First-principles data

Q: What does r2SCAN+rVV10 give for the reaction In-O + NH3 → In-NH2 + H-O of one molecule with one In-O bond in amorphous-phase In₂O₃ (at the saddle point for a chosen 2.16 Å In–O bond whose attacked In is bonded to 6 O and whose leaving O is bonded to 4 In at 100°, 110° and 127° to it) (remark: a learned potential made the glass; other bonds change too)?
A: The QTAIM charge of the attacked In center is 1.92 e, the QTAIM charge of the leaving O atom is -1.27 e, the atoms-in-molecules (AIM) net charge of the molecule's nitrogen is -1.46 e and the Bader effective charge of the H atom that undergoes transfer is 0.54 e.